Simulation summary

## wurtzite AlN with Mg on 12.5% of the cation sites and Zr on 12.5% of the cation sites, with the dopants confined to every second basal plane, stress-free, Al36Mg6Zr6N48 cell, lowest unconstrained path found for polarization reversal in 48 formula units
DFT-LDA results
remark: not checked against measurements
transition-state energy for polarization switching, relative to the initial polar state: 73.2 meV per formula unit

## amorphous oxide of In and Zn in the atomic ratio 2:1, O atom (neighbours Zn at 1.93 Å (which has 4 O), Zn at 2.07 Å (3 O), In at 2.16 Å (6 O), In at 2.41 Å (6 O); 3.54 Å from the defect) at an O vacancy (charge 0; the missing O was bonded to 1 In and 2 Zn; nearest metals Zn at 1.7 Å, In at 1.8 Å, Zn at 2.4 Å, In at 3.5 Å and In at 3.5 Å), 1 eV broadening, energy scale calibrated to ZnO's measured peak
r2SCAN with a full core hole results
remark: not checked against measurements; a learned potential made the glass; includes a lasting rearrangement of the glass
O K-edge σ_abs at peak 1 of 4: 1.20 Mb
O K-edge XAS peak cross-section (peak 2 of 4): 0.54 Mb
O K-edge absorption cross section at the 3rd of 4 peaks: 0.54 Mb
O K-edge XAS intensity at the top of peak 4 of 4 (as a cross section): 0.49 Mb

## m-ZrO2, Al_{Zr}–Y_{Zr} pair, charge -1, spin 1/2, about C1 symmetry, nucleus: Y with 7 O at 2.16 to 2.57 Å, part of the defect, 2.57 Å from the atom with the most spin
r2SCAN on HSE06 geometries results
remark: this charge is never the stable one
net unpaired spin inside the atomic Voronoi polyhedron: 0.008 electrons

## OH⁻-induced splitting of ScF2(H2O)-NHSc(OH)2(H2O) (ScN model cluster) at its Sc–N bond under aqueous conditions, 3 further explicit waters, etchant at 1 mol/L, hydrolysis
PBE0-D3(BJ)/SMD//B3LYP-D4 results
remark: this method missed its lab check; the metal has fewer neighbors than in many solids, so may react far more easily than its film; the metal may hold too few waters; ωB97M-V's barriers on metals are below measured ones; forms with a further bridge, which can be much lower, were left out
Δ‡G at 25 °C (greatest increase from the reactants or any preceding local minimum): 49.4 kJ/mol
log10 of the reaction rate per bond in 1/s from the Eyring equation at 25 °C with 1 M etchant: 4.1

## step H2* + Cl* → HCl* + H* on Al/Sc-terminated Al3Sc(111) at a pre-existing Cl coverage of 8.6 per nm², 1.16 nm² cell
rev-vdW-DF2 results
remark: this method missed its lab check on clean surfaces' barriers
activation energy relative to the separately adsorbed reactants: 1.35 eV
reverse activation energy relative to the separately adsorbed products: 0.49 eV

## thermal ALD of Co films on the (0001) surface of Co with CpCo(CO)2 as precursor and (CH3)3CNH2 as coreactant, doses: 10 Pa for 2 s then 100 Pa for 10 s, with 5 s purges
a mean-field microkinetic model on r2SCAN+rVV10//rev-vdW-DF2 (worse than guessing on published processes) results
remark: this model missed its lab check; the model has no sink for the precursor's carbon, so any that stays limits growth; saturation is unsure, as dense layers rebuild the surface; no growth of Co, with solid C favoured; that may be false, as this functional puts deposition too far uphill
net growth per cycle of cobalt at a deposition temperature of 100 °C: 0.00 atoms/nm²
net growth per cycle of cobalt at a deposition temperature of 200 °C: 0.00 atoms/nm²
net growth per cycle of cobalt at a deposition temperature of 300 °C: 0.00 atoms/nm²
net growth per cycle of cobalt at a deposition temperature of 400 °C: 0.00 atoms/nm²

## Ti in the Σ = 5 (210) symmetric tilt boundary of fcc Al, tilt axis [001], substituting for Al, 5.61 solute atoms per nm²
DFT (r2SCAN) results
remark: the solute changed the boundary's structure
d_min(Ti-Al): 2.72 angstrom
increase in normal expansion over the pure, solute-free grain boundary: -0.20 angstrom

## α-cristobalite SiO2(101) slab bearing 4.9 single silanols (≡Si-OH) per square nanometer of surface, band of the O-H stretch of weakly hydrogen-bonded OH bonded to Si (the higher in wavenumber of 2 such; 4 modes per cell) at the reacting site after the step O-MoOCl3* + H2O → O-MoOCl2(OH)* + HCl (earlier: MoOCl4 binds at O-H and loses Cl as HCl), 1.6 nm² cell
DFT (PBEsol) results
remark: the product may have lower forms
average bond length for the stretching mode: 0.982 angstrom

## beryllium- and hafnium-codoped wurtzite AlN, with 8.33% and 8.33% of cation sites occupied, respectively, stress-free, one quasi-random Al40Be4Hf4N48 cell, lowest unconstrained path found for polarization reversal in 48 formula units
DFT-LDA results
remark: not checked against measurements
transition-state energy for polarization switching, relative to the initial polar state: 77.6 meV per formula unit

## bare W(110), surface W atom (bonded to H and 10 W; level with the adsorbate-free surface's top heavy atom; one of 2 alike) beside the adsorbed product of the step NMe2* → MeN=CH2* + H* (earlier: NMe2 is adsorbed alone), coverage 0.88 per nm²
RPBE ΔSCF on r2SCAN+rVV10 geometries results
remark: its lab check passed, but had no case like this; the product may have lower forms
BE(W 4f7/2) relative to the Fermi edge with single-line experimental calibration: 31.20 eV
binding energy offset of the tungsten 4f7/2 photoemission peak from the substrate's own peak: -0.19 eV

## non-crystalline In–Ga–Zn oxide with [In]:[Ga]:[Zn] = 1:1:2, O atom (bonded to 1 Ga and 2 Zn; 2.87 Å from the defect) at an O vacancy holding one H (charge -1; as H on metal; the missing O was bonded to 1 Ga and 2 Zn; nearest metals Zn at 1.6 Å, Ga at 1.7 Å, Zn at 2.1 Å, Zn at 3.2 Å and Ga at 3.3 Å)
LAK on r2SCAN geometries results
remark: such values missed their lab check; a learned potential made the glass; it may ionize in a larger cell; metals trap two of the electrons, and in HSE06 such forms are almost never as stable as charge +1
C_Q (e²qQ/h) of ¹⁷O: 3.54 MHz

## gas-phase protolysis Ti(N(CH3)2)4 + CH3CH(CH3)OH → Ti(CH3CH(CH3)O)(N(CH3)2)3 + HN(CH3)2
PBE0-D3(BJ)//ωB97X-D3(BJ) results
remark: the same calculation in ωB97M-V missed its lab check on activation energies
ΔH‡(298 K) relative to separated reactants on the singlet surface: -14.4 kJ/mol